First-principles data

compound; space group; system; theory; K0 [GPa]
chalcopyrite BeSiAs₂; I4̄2d, tetragonal; -; r2SCAN; 84
AgMgAuO₄; Imma, orthorhombic; -; r2SCAN; 76
Pa₅AlSb₃; P6₃/mcm, hexagonal; -; r2SCAN+rVV10; 108
Mn2Fe3B4; Immm; -; r2SCAN; 201
HfFe₄P₁₂; Im3̄, cubic; -; r2SCAN; 172
NaLuF4; I41/amd; -; r2SCAN; 83
ZnBeF₄ (zinc fluoroberyllate); I4₁/a, tetragonal; -; r2SCAN; 82
ThFe₂B₆; Immm, orthorhombic; treated as non-magnetic; r2SCAN; 257
Li₂TiF₆ (lithium hexafluorotitanate); P3̄1m, trigonal; -; r2SCAN; 68
Na₅H(OH)₄; Cm, monoclinic; -; r2SCAN; 34
Yb₂GaSi₂; P4/mbm, tetragonal; -; r2SCAN; 70
double perovskite Ba₂ScNbO₆; -; -; r2SCAN; 160